Task: estimate the GGA-PBEsol result for Pd3Sr2 (space group Immm).
Answer: formation energy -0.6 eV/atom

Q: What does LDA+SOC give for Zn2AuMg (space group P4/mmm)?
A: The formation energy is -0.3 eV/atom.

Q: What does r²SCAN give for CuNiTiSi2 (space group I-4m2)?
A: The formation energy is -0.5 eV/atom.

Task: estimate the RPA@r2SCAN result for SrGeSO6 (space group P312).
Answer: formation energy -1.8 eV/atom

Task: estimate the r2SCAN+rVV10 result for PbIn2BaO6 (space group R-3).
Answer: formation energy -1.9 eV/atom

Q: What does PET-OMAD-S (machine-learned potential) give for InGa3AlAs5 (space group R3m)?
A: The formation energy is -0.3 eV/atom.

Q: What does r²SCAN give for Ba2Sc2Ag2S4TeSe (space group Amm2)?
A: The formation energy is -1.6 eV/atom.

Q: What does rVV10 give for TaZr2Se4Te2 (space group C2/m)?
A: The formation energy is -0.9 eV/atom.